First-principles data

crystal  case  functional  remark  kinetic energy associated with the fragment's normal velocity at 13.3 fs [eV]  kinetic energy associated with the fragment's normal velocity at 26.8 fs [eV]  kinetic energy associated with the fragment's normal velocity at 43.3 fs [eV]  kinetic energy associated with the fragment's normal velocity at 58.3 fs [eV]  kinetic energy associated with the fragment's normal velocity at 77.8 fs [eV]  kinetic energy associated with the fragment's normal velocity at 97.3 fs [eV]
aminated monoclinic HfO2(001), with 3.8 bridging NH2 and 3.8 bridging OH per nm², then modified (NH2 replaced by Cl: 0.9 per nm²)  recoil ejection of HfCl from the surface, HfCl launched outward along the surface normal with 17.14 eV, all its atoms at one velocity, 5 Hf-O surface bonds, Hf 2.54 Å below the highest atom, 1.06 nm² cell at 0 K, single run, the outgoing fragment being the kicked atoms with any ligands still hanging on, minus any that broke away  r2SCAN molecular dynamics  may be off, as the trajectory didn't conserve energy well  15.66  13.33  11.00  9.39  7.08  6.31